Calculated properties

| formula | space group | system | functional | result |
|---|---|---|---|---|
| Co$_2$PtNi$_3$ | P3m1 | (0001) in-plane biaxial strain of -2.4% | DFT-PBEsol | lattice constant a 2.493 Å; lattice constant c 12.36 Å; density 12.21 g/cm³; mean distance to the nearest neighbour 2.449 Å; shortest distance from Pt to its first shell of neighbours 2.493 Å; longest distance from Pt to its first shell of neighbours 2.654 Å |
| TiSnTaSe$_6$ | P3m1 | - | DFT-HSE06 | theoretical band gap 0.00 eV |
| Ru$_3$Ni | Pmm2 | under biaxial strain of +1.5% in the (001) plane, other dimensions fixed | DFT-r2SCAN | mean distance to the nearest neighbour 2.605 Å; shortest distance from Ni to its first shell of neighbours 2.594 Å; longest distance from Ni to its first shell of neighbours 2.735 Å |
| Co$_6$In$_2$SnSb | P$\bar{6}$m2 | - | DFT-r2SCAN | formation energy 0.19 eV per atom |